naquite (iron monosilicide) by r²SCAN (remark: the magnetic order is undecided) -> net magnetic moment μ 0.00 Bohr magnetons per atom [experiment: FeSi (phase not stated): saturation moment per atom 0.1 μB (5 K, disordered alloy, per Fe atom, magnetisation measurements)]
La2NiZn (Amm2) by r²SCAN -> net magnetic moment μ 0.00 Bohr magnetons per atom
ErNiRh2B (P4/mmm) by r²SCAN (remark: 4f moments left out) -> net magnetic moment μ 0.00 Bohr magnetons per atom
AgZn2InTe4 (I-4) by HSEsol -> net magnetic moment μ 0.00 Bohr magnetons per atom
CuAl3As2Te2 (P-4m2) by r2SCAN+rVV10 -> net magnetic moment μ 0.00 Bohr magnetons per atom
ilmenite iron(II) titanate (R-3) by r²SCAN -> net magnetic moment μ 0.80 Bohr magnetons per atom
SrCu2O2 (I41/amd) by HSEsol -> net magnetic moment μ 0.00 Bohr magnetons per atom
Mg2SnSiP4 (I-4) by HSE -> net magnetic moment μ 0.00 Bohr magnetons per atom
Ba2NiGa (R3m) by GGA-PBEsol -> net magnetic moment μ 0.00 Bohr magnetons per atom
Sr9Bi3N2 (P4/mmm) by r2SCAN+rVV10 -> net magnetic moment μ 0.00 Bohr magnetons per atom
Ag2Au3Zn3 (Immm) by GGA-PBEsol -> net magnetic moment μ 0.00 Bohr magnetons per atom
Zn2SbI (I-42d) by r²SCAN -> net magnetic moment μ 0.00 Bohr magnetons per atom
TbNiGe (Pnma) by r²SCAN (remark: 4f moments left out) -> net magnetic moment μ 0.00 Bohr magnetons per atom
sodium hexafluorostannate (Na2SnF6) (P42/mnm) by r2SCAN0 -> net magnetic moment μ 0.00 Bohr magnetons per atom
Th5Rh2 (C2/c) by r²SCAN -> net magnetic moment μ 0.00 Bohr magnetons per atom
Y9Mg4Co (P63/mmc) by r²SCAN -> net magnetic moment μ 0.10 Bohr magnetons per atom
CrVO4-type titanium(III) phosphate by r²SCAN -> net magnetic moment μ 0.00 Bohr magnetons per atom
PtSi2 (Pnnm) by r²SCAN -> net magnetic moment μ 0.00 Bohr magnetons per atom
Sc2HfN2 (R-3m) by r²SCAN -> net magnetic moment μ 0.00 Bohr magnetons per atom
Y3SbSe2 (P-3m1) by r²SCAN -> net magnetic moment μ 0.00 Bohr magnetons per atom
BaAuSi (P-6m2) by r²SCAN -> net magnetic moment μ 0.00 Bohr magnetons per atom
PaOI2 (R3m) by r2SCAN+rVV10 (remark: the magnetic order is undecided) -> net magnetic moment μ 0.25 Bohr magnetons per atom
Heusler Rh2CuSn (Fm-3m) by r²SCAN -> net magnetic moment μ 0.00 Bohr magnetons per atom
BiReO4 (Cmcm) by r²SCAN -> net magnetic moment μ 0.00 Bohr magnetons per atom
strontium zinc oxide (SrZnO2) (Pnma) by HSE -> net magnetic moment μ 0.00 Bohr magnetons per atom
BaMo2O4(PO4)2 (P21/c) by r²SCAN -> net magnetic moment μ 0.00 Bohr magnetons per atom
platinum silicide (PtSi) (P213) by r²SCAN -> net magnetic moment μ 0.00 Bohr magnetons per atom
ordered Ga0.5Al0.5I2 (Pnna) by HSE -> net magnetic moment μ 0.00 Bohr magnetons per atom
CuAl5 (Cmcm) by r²SCAN -> net magnetic moment μ 0.00 Bohr magnetons per atom
HoCu2In (Fm-3m) by GGA-PBEsol (remark: 4f moments left out) -> net magnetic moment μ 0.00 Bohr magnetons per atom
MnSnF4 (P-1) by r2SCAN+U -> net magnetic moment μ 0.00 Bohr magnetons per atom
BaCu2O2 (I41/amd) by r2SCAN+U -> net magnetic moment μ 0.00 Bohr magnetons per atom